Crystal; Symmetry; System; Functional; Substitution energy [eV]
hexagonal Si₂Y; P6/mmm; substitutional Mg impurity at the Y site, 1 out of 8; PBEsol; 2.63
MoRu10Co; R-3; Ir substituting for Co, 1 in 4; HSE06; -1.50